First-principles data

## B interstitial in a stack of amorphous HfO2 between two TiN(001) electrodes with 5.2 more O per nm², distance to the outermost electrode plane 2.4 Å, interface 1, sheet density 8.6×10¹³ cm⁻²
HSE06 hybrid DFT results
remark: one site in one model; includes a wider rearrangement of the stack; another form of the defect shifts it differently; only its sign was checked against measurements
shift of the electron barrier (positive if the effective work function rises): -0.08 eV

## N on O's site in a stack of amorphous Al2O3 between Pt(111) electrodes, interface 1, 1.1 Å from the electrode's outermost plane, site bonded to 2 Al and 1 Pt, 9.9×10¹³ /cm²
LAK results
remark: one site in one model; the defect moves or rebonds away from this site; includes a wider rearrangement of the stack; another form of the defect shifts it differently; run without spin; only its sign was checked against measurements
shift of the electron barrier (positive if the effective work function rises): -0.02 eV

## interstitial O in a stack of amorphous HfO2 between Pt(111) electrodes, 1.7 Å from the electrode's outer plane at interface 1, 9.9×10¹³ per cm²
r2SCAN meta-GGA results
remark: one site in one model; the defect moves or rebonds away from this site; includes a wider rearrangement of the stack; only its sign was checked against measurements
shift of the electron barrier (positive if the effective work function rises): -0.07 eV

## H interstitial in a stack of amorphous SiO2 between two TiN(001) electrodes with 1.7 more O per nm², N = 8.6×10¹³ cm⁻², inside the electrode at 3.2 Å from interface 1
HSE06 hybrid DFT results
remark: one site in one model; only its sign was checked against measurements
shift of the electron barrier (positive if the effective work function rises): -0.01 eV

## Al in place of N in a stack of (010) monoclinic ZrO2 between (001) TiN electrodes, at interface 1, 2.4 Å from the electrode's outer plane, bonded to 5 Ti, 9.2×10¹³ per cm²
LAK results
remark: one site in one model; the defect moves or rebonds away from this site; includes another atom's leaving its site; includes a wider rearrangement of the stack; the oxide holds a little charge at the Fermi level; only its sign was checked against measurements
shift of the electron barrier (positive if the effective work function rises): -0.10 eV

## interstitial H in an Ru(0001)-electroded amorphous SiO2 stack with an areal O excess of 1.1 nm⁻², distance to the outermost electrode plane 1.1 Å, interface 1, sheet density 10.5×10¹³ cm⁻²
r2SCAN meta-GGA results
remark: one site in one model; only its sign was checked against measurements
shift of the electron barrier (positive if the effective work function rises): 0.01 eV

## oxygen vacancy in TaN(001)/amorphous SiO2/TaN(001) capacitor stack with 4.0 nm⁻² of additional oxygen, interface #2, 3.9 Å from the electrode's outermost atomic layer, in amorphous SiO2, CN = 2 (Si), 8.0×10¹³/cm²
HSE06 hybrid DFT results
remark: one site in one model; only its sign was checked against measurements
shift of the electron barrier (positive if the effective work function rises): -0.15 eV

## interstitial F in a stack of amorphous Al2O3 between Ru(0001) electrodes, 2.2 Å from the electrode's outer plane at interface 1, 10.5×10¹³ per cm²
r2SCAN meta-GGA results
remark: one site in one model; another form of the defect shifts it differently; only its sign was checked against measurements
shift of the electron barrier (positive if the effective work function rises): 0.13 eV

## N site occupied by O in a stack of amorphous Ta2O5 between two TiN(001) contacts, outermost electrode layer at interface 1, site coordinated by 1 Ta + 5 Ti, 8.6×10¹³ cm⁻²
r2SCAN meta-GGA results
remark: one site in one model; the oxide holds a little charge at the Fermi level; only its sign was checked against measurements
shift of the electron barrier (positive if the effective work function rises): -0.15 eV

## nitrogen interstitial in an ruthenium(0001)/amorphous HfO2/ruthenium(0001) stack, distance to the outermost electrode plane 1.0 Å, interface 1, sheet density 10.5×10¹³ cm⁻²
HSE06 hybrid DFT results
remark: one site in one model; run without spin; only its sign was checked against measurements
shift of the electron barrier (positive if the effective work function rises): 0.06 eV

## interstitial H in an W(110)-electroded amorphous Al2O3 stack with an areal O excess of 6.2 nm⁻², N = 8.8×10¹³ cm⁻², inside the electrode at 3.8 Å from interface 1
HSE06 hybrid DFT results
remark: one site in one model; only its sign was checked against measurements
shift of the electron barrier (positive if the effective work function rises): 0.02 eV

## N in place of O in the a-SiO2 stack between Mo(110) electrodes, with an added 1.8 O/nm², interface 1, 1.5 Å from the electrode's outermost plane, site bonded to 2 Mo and 1 Si, 8.9×10¹³ /cm²
r2SCAN meta-GGA results
remark: one site in one model; includes a wider rearrangement of the stack; only its sign was checked against measurements
shift of the electron barrier (positive if the effective work function rises): -0.02 eV

## a Mo vacancy in a stack of amorphous Al2O3 between Mo(110) electrodes, 4.4 Å inside the electrode from interface 1, at a site bonded to 14 Mo, 8.9×10¹³ per cm²
r2SCAN meta-GGA results
remark: one site in one model; only its sign was checked against measurements
shift of the electron barrier (positive if the effective work function rises): 0.05 eV

## TaN(001)/a-HfO2/TaN(001) stack with an interstitial H, distance to the outermost electrode plane 2.1 Å, interface 1, sheet density 8.0×10¹³ cm⁻²
HSE06 hybrid DFT results
remark: one site in one model; another form of the defect shifts it differently; only its sign was checked against measurements
shift of the electron barrier (positive if the effective work function rises): 0.11 eV

## O on N's site in a stack of amorphous Al2O3 between TiN(001) electrodes, 4.2 Å inside the electrode from interface 1, at a site bonded to 6 Ti, 8.6×10¹³ per cm²
DFT (PBEsol) results
remark: one site in one model; only its sign was checked against measurements
shift of the electron barrier (positive if the effective work function rises): 0.03 eV

## interstitial F in a stack of orthorhombic Hf0.5Zr0.5O2 between W(001) electrodes with 6.0 more O per nm², distance to the outermost electrode plane 2.5 Å, interface 1, sheet density 7.5×10¹³ cm⁻²
HSE06 hybrid DFT results
remark: one site in one model; the defect moves or rebonds away from this site; includes a wider rearrangement of the stack; only its sign was checked against measurements
shift of the electron barrier (positive if the effective work function rises): 0.21 eV

## substitutional silicon on the hafnium site in a monoclinic HfO2(010) capacitor with two W(110) electrodes and 5.6 extra oxygen atoms per square nanometer, at interface 1, 2.0 Å from the electrode's outer plane, bonded to 6 O, 9.4×10¹³ per cm²
HSE06 hybrid DFT results
remark: one site in one model; includes another atom's leaving its site; includes a wider rearrangement of the stack; another form of the defect shifts it differently; only its sign was checked against measurements
shift of the electron barrier (positive if the effective work function rises): 0.33 eV

## substitutional Al on the Zr site in the TiN(111)/orthorhombic Hf0.5Zr0.5O2/TiN(111) stack with 5.6 extra O atoms per nm², in Hf0.5Zr0.5O2 (orthorhombic), d = 3.1 Å from the electrode surface plane at interface 2, site coordinated to 6 O, 6.3×10¹³ defects per cm²
r2SCAN meta-GGA results
remark: one site in one model; the oxide holds a little charge at the Fermi level; only its sign was checked against measurements
shift of the electron barrier (positive if the effective work function rises): 0.11 eV

## interstitial B in a heterostructure of monoclinic HfO2(001) between Ti3AlC(001) electrodes, at interface 1, within the outer electrode plane, coverage 7.5×10¹³ cm⁻²
LAK results
remark: one site in one model; only its sign was checked against measurements
shift of the electron barrier (positive if the effective work function rises): 0.09 eV

## vacancy on an O site in an W(110)/a-SiO2/W(110) stack enriched by 1.8 O atoms per square nanometre, interface 2, 1.7 Å from the electrode's outermost plane, site bonded to 1 Si and 2 W, 8.8×10¹³ /cm²
HSE06 hybrid DFT results
remark: one site in one model; includes a wider rearrangement of the stack; only its sign was checked against measurements
shift of the electron barrier (positive if the effective work function rises): 0.08 eV

## interstitial O in a stack of monoclinic HfO2(010) between Mo(110) electrodes with 5.6 more O per nm², distance to the outermost electrode plane 1.3 Å, interface 1, sheet density 9.4×10¹³ cm⁻²
DFT (PBEsol) results
remark: one site in one model; only its sign was checked against measurements
shift of the electron barrier (positive if the effective work function rises): 0.04 eV

## V_O in a TaN(001)/a-Al2O3/TaN(001) stack, interface 1, 1.9 Å from the electrode's outermost plane, site bonded to 2 Al and 1 Ta, 8.0×10¹³ /cm²
r2SCAN meta-GGA results
remark: one site in one model; includes a wider rearrangement of the stack; another form of the defect shifts it differently; only its sign was checked against measurements
shift of the electron barrier (positive if the effective work function rises): 0.33 eV